r2SCAN+U predicts that the rubidium iron oxide Rb₃FeO₃ (space group C2/m) (at 300 K) has a 50% thermal conductivity accumulation frequency at 100 nm grain size of 42 cm-1 and a 90% thermal conductivity accumulation frequency at 100 nm grain size of 293 cm-1.
r²SCAN predicts that double perovskite Cs₂NaScF₆ has a vibrational free energy F_vib at T = 50 K of 38 meV/atom, a vibrational free energy F_vib at T = 100 K of 34 meV/atom, a vibrational free energy F_vib at T = 200 K of 17 meV/atom, a vibrational free energy F_vib at T = 298 K of -11 meV/atom, a vibrational free energy F_vib at T = 600 K of -137 meV/atom and a vibrational free energy F_vib at T = 1000 K of -362 meV/atom.
r²SCAN predicts that B2 ScPt (space group Pm-3m) has a vibrational free energy F_vib at T = 50 K of 22 meV/atom, a vibrational free energy F_vib at T = 100 K of 14 meV/atom, a vibrational free energy F_vib at T = 200 K of -16 meV/atom, a vibrational free energy F_vib at T = 298 K of -56 meV/atom, a vibrational free energy F_vib at T = 600 K of -225 meV/atom and a vibrational free energy F_vib at T = 1000 K of -507 meV/atom.
r²SCAN predicts that magnesium tetraphosphide (space group P2₁/c) has a root mean square displacement (RMSD) of Mg along the crystallographic a axis at 298 K of 0.116 Å, a √⟨u_b²⟩ of Mg at 298 K of 0.118 Å, an rms displacement of Mg along c at 298 K of 0.095 Å, a root mean square displacement (RMSD) of P along the crystallographic a axis at 298 K of 0.086 Å, a √⟨u_b²⟩ of P at 298 K of 0.084 Å and an rms displacement of P along c at 298 K of 0.081 Å.
r²SCAN predicts that the silver bismuth oxide Ag₂BiO₃ (space group Pnn2) has a vibrational free energy F_vib at T = 50 K of 41 meV/atom, a vibrational free energy F_vib at T = 100 K of 35 meV/atom, a vibrational free energy F_vib at T = 200 K of 15 meV/atom, a vibrational free energy F_vib at T = 298 K of -15 meV/atom, a vibrational free energy F_vib at T = 600 K of -147 meV/atom and a vibrational free energy F_vib at T = 1000 K of -380 meV/atom.
r2SCAN + SOC gives the copper cadmium gallium sulfide CuCdGaS₃ (space group Cm) (remark: The undoped crystal's own electrons and holes change the coefficient by 10 μV/K or more up to 10¹⁸ per cm³ at 600 K and up to 10¹⁹ at 900 K, and the second set's often at heavier doping and lower temperature too. Those values, of which some even have their sign reversed, hang on the gap, and on giving electrons and holes the same relaxation time. r2SCAN usually makes a gap too narrow. HSE06 gives these bands a gap of 1.42 eV) an intrinsic Seebeck coefficient along the direction of highest electrical conductivity at 600 K of -108 uV/K, an intrinsic Seebeck coefficient along the direction of highest electrical conductivity at 900 K of -69 uV/K, a thermopower S at 600 K (undoped, direction of second-highest electrical conductivity) of -407 uV/K, a thermopower S at 900 K (undoped, direction of second-highest electrical conductivity) of -291 uV/K, a Seebeck coeff. (intrinsic, 3rd most conductive direction, 600 K) of -492 uV/K and a Seebeck coeff. (intrinsic, 3rd most conductive direction, 900 K) of -345 uV/K.
r²SCAN predicts that Ba2YScO5 (space group Cmc21) has a ΔE_hull of 56 meV/atom, an energy of cohesion of 6.31 eV atom⁻¹ and a mass per unit volume of 5.45 g/cm3.
HSE06 + SOC predicts that electrons in K2NaGaAs2 (space group Ibam) has a S (600 K, doping 1e+18 cm⁻³) of -411 uV/K, a S (600 K, doping 1e+19 cm⁻³) of -242 uV/K, a S (600 K, doping 1e+20 cm⁻³) of -171 uV/K and a S (600 K, doping 1e+21 cm⁻³) of -108 uV/K.
HSE06 + SOC predicts that monoclinic barium bismuthate (space group C2/m) has an undoped electrical conductivity over relaxation time at 600 K of 0.038 ×10¹⁸ per Ω m s and an undoped electrical conductivity over relaxation time at 900 K of 0.44 ×10¹⁸ per Ω m s.
r2SCAN + SOC gives holes in Cs2PtH6 (space group Fm-3m) a highest power factor normalised by the relaxation time at room temperature of 12 ×10¹⁰ W/(m K² s), a highest power factor normalised by the relaxation time at 600 K of 15 ×10¹⁰ W/(m K² s) and a highest power factor normalised by the relaxation time at 900 K of 14 ×10¹⁰ W/(m K² s).
r²SCAN predicts that the strontium bismuth aluminum sulfide Sr₂BiAlS₅ (space group Cmc2₁) has a highest linear electro-optical (Pockels) coefficient of 5.01 pm/V, a (n³r)_max of 71.6 pm/V and a highest n³r normalized by the relative permittivity in the field direction of 2.95 pm/V.
HSE06 + SOC gives the strontium gallium phosphide Sr₃GaP₃ (space group Cmce) an undoped electrical conductivity over relaxation time at 900 K of 0.0011 ×10¹⁸ per Ω m s.